Simulation summary

Task: estimate the ωB97X-D3(BJ) result for gaseous InCl2F.
Answer: total dipole moment 0.97 D

Q: What does HISS give for F on N's site with added H near the interface of Al2O3 on GaN(0001) (6.2 Å inside GaN from interface 1, Al2O3/GaN on the (0001) Ga face) (remark: one site in one model; shallow levels aren't counted)?
A: The stable charge state q at E_F = E_V (GaN) is 3 e and the thermodynamically stable charge state at E_F = E_CBM in GaN is 1 e.